Simulation summary

Compound & System & Theory & Remark & Core-level Ir 4f7/2 binding energy (from the Fermi level, calibrated to one measured line) [eV] & Core-level Ir 4f7/2 binding-energy shift (relative to the substrate's own line) [eV] & Initial-state part of the Ir 4f7/2 shift (relative to the substrate's own line) [eV] & Final-state (screening) part of the Ir 4f7/2 shift (relative to the substrate's own line) [eV] \\
\hline
bare Ir(111) slab & surface Ir atom (bonded to 9 Ir, and to O of the adsorbate; 0.1 Å above the adsorbate-free surface's top heavy atom) beside reacted HCHO (split into CHO (on Ir) and H (on Ir)), coverage 0.98 per nm² & r2SCAN ΔSCF on r2SCAN+rVV10 geometries & other products may be lower & 60.64 & -0.17 & -0.21 & 0.04 \\